Calculated properties

## Ni2 Pt1 (Immm), (0 0 1) surface plane, 7.7 Å film
GGA-PBEsol results
electron work function: 4.66 eV

## H6 Si1 Zn1 (Imma)
B3LYP results
calculated largest Eg near the Fermi energy: 2.920 eV
calculated ε(lowest unoccupied) − ε(highest occupied): 2.920 eV

## InGaAlAs3 (Pm)
r2SCAN meta-GGA results
density ρ: 4.915 g/cm³
average nearest-neighbor distance: 2.477 angstrom
cell length a: 7.127 angstrom
b-axis lattice constant: 4.112 angstrom
lattice parameter c: 10.06 angstrom
lattice angle β of the conventional cell: 90.01 degrees

## zinc-blende indium(III) arsenide, silicon-on-indium substitution, 12.5% Si
GGA-PBE results
cell length a: 6.144 angstrom
average of the 4 shortest interatomic distances from the doping site: 2.505 angstrom
relative change in volume per atom: -2.050 %

## C1 Si3, (11-20) film, about 8 Å thick, with Ge for the outermost Si
GGA-PBEsol results
average nearest-neighbor distance: 2.004 angstrom
thickness between the outermost atoms: 8.226 angstrom
dNN between a substituted site and the rest of the film: 2.455 angstrom

## lautite (CuAsS) (Pnma), (010) surface, 3.8 Å film
DFT-LDA results
calculated E_gap: 0.00 eV

## Cl18 Ge1 Si2 Zn3, sheet
GGA-PBE results
conduction band minimum below the vacuum level: 5.18 eV

## Br1 Nb1 P1 (P-6m2), neutral missing niobium atom (next to 6 Br), under -0.75% of biaxial strain in the (0001) plane, 24-atom cell, from the pure elements
r²SCAN+rVV10 results
remark: doubtful: it includes the strain energy of another functional's geometry
formation energy: 0.50 eV

## stannic oxide (P3_121), (0001) surface plane, 10.6 Å film
HSE06@PBE results
calculated min. direct gap: 3.310 eV
experimental value: bulk SnO2 (P42/mnm): band gap 3.5 eV (approximate)

## tellurium (C2), substitutional arsenic atom (site 2 of 2), under +1.5% of biaxial strain in the (11-20) plane, 1 in 24
PBE+D3(BJ) results
cell length a: 7.569 angstrom
b-axis lattice constant: 4.244 angstrom
lattice parameter c: 6.050 angstrom
average of the 2 shortest interatomic distances from the doping site: 2.784 angstrom
relative change in volume per atom: -0.747 %

## rock-salt lead(II) selenide (Fm-3m), (0 0 1) surface plane, 9.1 Å film
GGA-PBE results
VBM depth below vacuum: 4.24 eV

## Co4 Cu3 (P3m1)
WC results
DOS within ~0.4 eV of EF: 0.789 states/eV per atom
spin polarisation in the vicinity of the Fermi level: -49.79 %
maximum local spin moment: 1.594 μB

## iron (Fm-3m), (1 1 1) surface plane, 5.9 Å film
EAM (force field) results
E_surf: 2.16 J/m^2
experimental value: Fe (α (bcc), Im-3m): mean surface energy 2.2 J/m²

## orthorhombic cobalt monophosphide, (1 0 0) surface plane, 12.5 Å film
DFT-LDA results
remark: doubtful: it includes the strain energy of another functional's geometry
E_surf: 2.47 J/m^2

## tantalum(V) oxide (Cmmm), (0 1 0) surface plane, 19.7 Å film
GGA-PBE results
VBM depth below vacuum: 5.61 eV

## Bi1 Sb1 Se3 (R3m), sheet, 3 layers
DFT-LDA results
remark: doubtful
VBM depth below vacuum: 5.54 eV